Computed values

ordered WS1.5Te0.5 (C2/m) was studied in r2SCAN+SOC, where its mh* (harmonic average over directions) equals 0.769 m0.

Within LDA, Zn5S2SeTe2 (Cm) (remark: doubtful) is found to have a mh* (harmonic average over directions) of 0.226 m0.

Within r2SCAN, Mg2GeSi2O8 (C2/m) (remark: doubtful) is found to have a mh* (harmonic average over directions) of 6.244 m0.

Within PBEsol+D3(BJ), AlPSiS (P3m1) is found to have a mh* (harmonic average over directions) of 0.606 m0.

Within LAK, Y3AlInN5 (Imm2) is found to have a mh* (harmonic average over directions) of 0.552 m0.

ordered TiSe0.5S2.5 (Pm) was studied in rev-vdW-DF2 (remark: doubtful: the gap is so narrow that the bands may be inverted), where its mh* (harmonic average over directions) equals 0.535 m0.

Within HSE06, LaYTaNbO8 (C2) is found to have a mh* (harmonic average over directions) of 1.680 m0 and a mixing energy relative to La2TaNbO8 and Y2TaNbO8 in the C2 structure of 13.70 meV atom⁻¹.

Within r2SCAN, La3Si2CO9F3 (Amm2) (remark: doubtful) is found to have a mh* (harmonic average over directions) of 7.447 m0.

Within LDA, Al3As2Sb (Pmn2_1) is found to have a mh* (harmonic average over directions) of 0.306 m0.

Within r2SCAN, MgCu2Se2 (R-3m) is found to have a mh* (harmonic average over directions) of 0.255 m0.

An atomically thin sheet of PdTeO3 (P2_1/m) (2 layers thick) was studied in rVV10, where its mh* (harmonic average over directions) equals 1.746 m0.

Within r2SCAN, BaZnSe2 (P4_2/m) is found to have a mh* (harmonic average over directions) of 0.703 m0.